DFT results

* Li2CuTeS3I (Cm): DFT (PBE) mean distance from the Li site to its 6 nearest neighbours 2.806 Å
* Ge1 Li2 Pb1 S4 (C2/m, monoclinic): DFT (PBE) mean distance from the Li site to its 6 nearest neighbours 2.696 Å
* Li1 O2 Sb1 (C2/c, monoclinic): DFT (PBEsol) mean distance from the Li site to its 6 nearest neighbours 2.262 Å
* RbLiBi2O4 (C2): DFT (PBE) mean distance from the Li site to its 6 nearest neighbours 2.483 Å
* Bi1 Cl4 Li1 (C2/m, monoclinic): PBE+D3(BJ) mean distance from the Li site to its 6 nearest neighbours 2.615 Å